DFT results

With r2SCAN, we obtain for zinc-blende MgS a relative energy E_rel (reference: P42/mnm structure) of -19.85 meV atom⁻¹.

Calculations on wurtzite BeO (space group #186) with LDA yield a relative energy E_rel (reference: P42/mnm structure) of -24.57 meV atom⁻¹.